hybrid DFT (HSE06) run on c-BN, interstitial B, charge 0, spin 1/2, about C2v symmetry, nucleus: B with 4 N at 1.54 to 1.58 Å, 2.43 Å from the atom with the most spin, mean of 2 alike finished: quadrupole coupling eQVzz/h of ¹¹B = -0.25 MHz, field-gradient asymmetry η = 0.72, net spin on the atom (in its Voronoi cell) = 0.001 electrons, net s spin on the atom (in its PAW sphere) = 0.001 electrons